First-principles data

compound, symmetry, system, functional, remark, "formation energy relative to that of off-center C on Al's site, at the 4e Al site [eV]", "E_f − E_f,min for C sites, Al-rich limit bounded by zero native defect formation energy [eV]", "E_f − E_f,min for C sites, Zr-rich limit bounded by zero native defect formation energy [eV]", "formation energy relative to the most stable C site, at the midpoint of the chemical potential range [eV]"
tetragonal zirconium trialuminide, I4/mmm, "v_Al–Cᵢ complex, vacancy on the 4e Al site, in a hole beside the vacant site, D023 structure", RPBE, not checked against measurements, -0.55, 1.54, 0.69, 1.10